Calculated properties

According to DFT-PBEsol, CsKHgSe2 [I-4m2] has a bulk modulus of 17 GPa.

According to PBEsol0, BaCdO2 [P3121] has a bulk modulus of 83 GPa.

According to DFT-PBEsol, the barium niobium oxide BaNb2O6 [C2/m] has a bulk modulus of 88 GPa.

According to PET-OMAD-S (machine-learned potential), intermetallic TiRuRhAl [F-43m] has a bulk modulus of 206 GPa.

At the WC level, the magnesium zinc selenide MgZnSe2 [P3m1] shows a bulk modulus of 53 GPa.

According to MACE-MPA-0 (machine-learned potential), HfZr3V4N4 [I4mm] has a bulk modulus of 236 GPa.

According to PET-MAD-S 1.6 (machine-learned potential), GaIn3AsSb3 [R3m] has a bulk modulus of 46 GPa.

At the PET-OMat-S (machine-learned potential) level, intermetallic Mg2RhAu4 [I4/mmm] shows a bulk modulus of 105 GPa.

According to DFT-PBEsol, intermetallic In7Pb2 [P-31m] has a bulk modulus of 46 GPa.

At the PET-OMAD-S (machine-learned potential) level, La2AsTe [P4/mmm] shows a bulk modulus of 67 GPa.

At the DFT-PBEsol level, intermetallic Cr2MoFe [R-3m] shows a bulk modulus of 251 GPa.

At the PET-OMAD-S (machine-learned potential) level, the tantalum molybdenum silicide TaMoSi [P-62m] shows a bulk modulus of 221 GPa.